First-principles data

NaLa3O4 in Pm-3m was studied in r2SCAN, from the optical spectrum, where its ħω_p (Drude) equals 4.77 eV.
orthorhombic nickel germanide in Pnma was studied in r²SCAN, where its √⟨v_F²⟩ equals 7.02 10⁵ m/s, its plasma frequency along the a axis equals 5.23 eV, its plasma frequency along the b axis equals 5.48 eV and its Drude plasma frequency for E ∥ c equals 4.77 eV.
CoS in P63mc was studied in HSE06, where its computed bandgap energy equals 2.53 eV.
Within r2SCAN+rVV10, from the optical spectrum, gallium bismuthide in P4/nmm is found to have a ħω_p (Drude) of 8.57 eV.
Within HSE06, Zn2(NH2)Br3 in C2 is found to have a computed E_g (direct) of 4.53 eV, a computed E_gap with SO coupling of 4.46 eV, a density of 3.56 g cm⁻³ and an energy relative to the most stable decomposition products of -28 meV per atom.
Within r²SCAN, Ni3C in R-3c is found to have a r2SCAN London penetration depth λ_L in the clean limit, including any SOC correction of 62 nm, a ξ_clean (r²SCAN, incl. spin-orbit coupling correction, if any) of 1847 nm, a λ × mean-squared phonon energy from r2SCAN (SOC correction included, if any) of 339 meV², a logarithmic moment ω_log of the Eliashberg spectral function at the r2SCAN level, after any spin-orbit correction of 20.3 meV and a depairing critical current density in the clean limit of 1 MA/cm².
chalcopyrite MgSnP2 (temperature: 300) was studied in Boltzmann equation in r2SCAN+rVV10, where its isotropic average of the lattice thermal conductivity tensor at 300 K (Boltzmann transport, r2SCAN meta-GGA) equals 18.70 W/mK, its smallest eigenvalue of the κ_L tensor at 300 K (r2SCAN-BTE) equals 17.86 W/mK, its max/min LTC anisotropy at 300 K (DFT-r2SCAN + BTE) equals 1.14, its r2SCAN+vdW average phonon linewidth-to-frequency ratio at 300 K equals 0.8 % and its r2SCAN BTE coherent share of κ_lat at 300 K equals 0.71 %.
Within r2SCAN+U+rVV10, the (210) surface of K5MnZrTaO5F6 in P4/nmm is found to have a γ_surf of 0.88 J/m².
Within r2SCAN+rVV10, K2Cu3O2Cl in R-3m is found to have a density of 3.87 g cm⁻³, an energy relative to the most stable decomposition products of 68 meV per atom and a cohesive energy of the solid of 3.78 eV per atom.
Within r2SCAN+rVV10, TiCuGe in Pnma is found to have a magnetization M of 0.00 Bohr magnetons per atom.
Within r2SCAN+rVV10, Ti2GeO6 in I41/amd is found to have a density of 4.40 g cm⁻³, an energy relative to the most stable decomposition products of 53 meV per atom and a cohesive energy of the solid of 6.26 eV per atom.
Within r2SCAN+rVV10, PdGeTe(201) surface in P213 is found to have a work function φ of 4.68 eV.